Calculated properties

reaction Al(N(CH3)2)3* → Al(N(CH3)2)2* + N(CH3)2* on Al-terminated θ-CuAl2(001) precovered with 2.2 dmap per nm², 1.83 nm² cell, dmap: 1-dimethylamino-2-propoxide; rev-vdW-DF2 (remark: the surface itself rearranges; the layer rearranges into a higher form than its reference, and a lower one may exist); Al-N distance in the transition state (breaking bond): 3.11 Å; magnitude of the transition state's imaginary frequency (rigid slab): 70 cm-1; net Bader charge on the adsorbate in the transition state: -1.32 e; zero-point correction to the forward barrier: -0.03 eV